Simulation summary

Within GGA-PBE, Cr2Fe2V2Si5 in Ibam, no. 72 is found to have a ΔHf of -0.4 eV per atom. Within GGA-PBE, KCo2Hg9 in P6/mmm, no. 191 (uniaxially strained by -2% along [1-100]) is found to have a magnetization M of 0.2 μ_B/atom. Within PBE+D3(BJ), ZrWAg2S4 in P3m1, no. 156 (P = 1.5 GPa) is found to have a length of lattice vector a of 3.277 Å, a cell length c of 15.36 Å, a ρ of 7.198 g/cm³, a mean nearest-neighbour distance of 2.454 Å, a shortest W–neighbor distance in the first coordination shell of 2.421 Å and a maximum distance from W to its first-shell neighbors of 2.463 Å. Within PBE+U, Mn2AlF9 in C2/c, no. 15 is found to have a length of lattice vector a of 7.492 Å, a unit cell dimension b of 12.48 Å, a cell length c of 7.541 Å and a ∠(a, c) of the conventional cell of 90.80 °. KBiTi2O6 in Amm2, no. 38 was studied in SevenNet-l3i5 (machine-learned potential), where its ΔHf equals -2.4 eV per atom. Within PBE0@PBE, Ge4SSe2Te in Pm (+2% biaxial strain in the (001) plane, other dimensions held) is found to have a computed Eg^dir of 1.869 eV. Within MACE-MPA-0 (machine-learned potential), MoIrGe2 in P2_1, no. 4 (-2.4% isotropic strain within the (001) plane) is found to have a strain energy per atom of 10.39 meV/atom and a direction-averaged in-plane stress σip (positive for tension) of -4.729 GPa. MnCo in P-6m2, no. 187 (uniaxially strained by -3% along [0001]) was studied in TPSS, where its DOS within ~0.2 eV of EF equals 1.239 states/eV per atom and its mean Fermi velocity ⟨vF⟩ equals 3.222 10⁵ m/s. Within PBE+D3(BJ), Cd3CuO4 in C2/m, no. 12 (remark: doubtful: it includes the strain energy of another functional's geometry) is found to have a ΔHf of -0.8 eV per atom. CoCuIn in P3m1 (+1% biaxial strain in the (0001) plane, other dimensions held) was studied in DFT-LDA, where its mean nearest-neighbour distance equals 2.539 Å, its shortest Co–neighbor distance in the first coordination shell equals 2.555 Å and its maximum distance from Co to its first-shell neighbors equals 3.025 Å. rock-salt AgCl in Fm-3m (+0.5% biaxial strain in the (001) plane) was studied in GGA-PBEsol, where its mh* (harmonic average over directions) equals 0.599 m_0. CsSnBrI2 perovskite in P4/mmm, no. 123 was studied in GGA-PBEsol, where its bulk modulus K equals 19 GPa. ordered Mg0.75Zn0.25O in Cmmm, no. 65 was studied in GGA-PBEsol, where its lowest q = 0 optical phonon frequency ν_opt (minus sign if imaginary) equals 152.8 1/cm. Within PBE+D3(BJ), ordered Ga0.75Al0.25P in Pmm2, no. 25 (uniaxially strained by -1% along [001]) is found to have a computed Eg^dir of 1.602 eV. RuCoPtIr in P4mm, no. 99 was studied in WC, where its DOS within ~0.2 eV of EF equals 1.123 states/eV per atom, its mean Fermi velocity ⟨vF⟩ equals 3.676 10⁵ m/s, its spin polarization around the Fermi energy equals -29.68 % and its largest on-site spin moment equals 1.548 Bohr magnetons. ordered SrZr0.5Hf0.5O3 in P4/mmm, no. 123 (P = 4 GPa) was studied in r2SCAN meta-GGA, where its length of lattice vector a equals 4.098 Å, its cell length c equals 8.197 Å, its ρ equals 6.527 g/cm³, its mean nearest-neighbour distance equals 2.212 Å, its shortest Zr–neighbor distance in the first coordination shell equals 2.049 Å and its maximum distance from Zr to its first-shell neighbors equals 2.065 Å. Within DFT-LDA, Cd3SeTe2 in Imm2, no. 44 is found to have a computed Eg^dir of 0.536 eV. Within GGA-PBE, anti-rutile Ti2N (-0.5% isotropic strain within the (001) plane) is found to have a DOS within ~0.2 eV of EF of 0.491 states/eV per atom, a strain energy per atom of 0.928 meV/atom and a direction-averaged in-plane stress σip (positive for tension) of -2.248 GPa. CsBrF in I4/mmm was studied in GGA-PBEsol (remark: doubtful), where its mh* (harmonic average over directions) equals 2.744 m_0. Within GGA-PBEsol, WN in P6_3/mmc, no. 194 (-3% isotropic strain within the (0001) plane) is found to have a length of lattice vector a of 2.750 Å, a cell length c of 11.72 Å, a ρ of 17.12 g/cm³, a mean nearest-neighbour distance of 2.143 Å, a shortest W–neighbor distance in the first coordination shell of 2.125 Å and a maximum distance from W to its first-shell neighbors of 2.196 Å. When unstrained WN (phase not stated) is measured, the density is 15940 kg/m³, or 15.94 g/cm³. Within GGA-PBEsol, a two-dimensional crystal of VWSe4 is found to have a length of lattice vector a of 3.265 Å, a unit cell dimension b of 5.693 Å, a mean nearest-neighbour distance of 2.487 Å, an out-of-plane distance between the outermost atoms of 3.264 Å, a shortest Se–neighbor distance in the first coordination shell of 2.468 Å and a maximum distance from Se to its first-shell neighbors of 2.519 Å. ordered Ga0.8Al0.2P0.2As0.8 in R3m, no. 160 was studied in optB88-vdW (remark: doubtful: it includes the strain energy of another functional's geometry), where its ΔHf equals -0.4 eV per atom. Within SCAN, ordered ZnGeAs0.5P1.5 in C2, no. 5 (P = 3 GPa) is found to have a me* of 0.37 m_0. ordered Na0.5Li0.5TaO3 in Amm2, no. 38 was studied in MACE-MPA-0 (machine-learned potential), where its V/N equals 13 Å³/atom. A two-dimensional crystal of SbInSe2Te (biaxial strain ε∥ = +1%) was studied in GGA-PBEsol, where its lowest q = 0 optical phonon frequency ν_opt (minus sign if imaginary) equals 25.73 1/cm. Within PBE+D3(BJ), a two-dimensional crystal of GaS is found to have a computed Eg^dir of 2.709 eV. TiO2 in P42/nmc (on the lattice of HfO2) was studied in HSE06 hybrid DFT, where its computed Eg^dir equals 3.550 eV. In experiments on unstrained TiO2 (anatase, I41/amd), the smallest direct gap is 3.5 eV. hexagonal ZnTe in P6_3mc, no. 186 was studied in PBE+D3, where its lowest q = 0 optical phonon frequency ν_opt (minus sign if imaginary) equals 38.80 1/cm. InAl2P3 in P3m1 (-1.2% biaxial strain in the (0001) plane) was studied in GGA-PBE, where its V/N equals 23 Å³/atom. Within PET-MAD-S 1.6 (machine-learned potential), InAlO3 in P6_3/mmc, no. 194 is found to have a V/N of 11 Å³/atom. Within GGA-PBE, Mo3Ru3Al5 in Cm, no. 8 (+2.4% isotropic strain within the (001) plane) is found to have a DOS within ~0.4 eV of EF of 0.753 states/eV per atom. Within GGA-PBE, ordered Hf0.5Zr0.5O2 in Pc, no. 7 (-1.5% isotropic strain within the (100) plane) is found to have a V/N of 12 Å³/atom.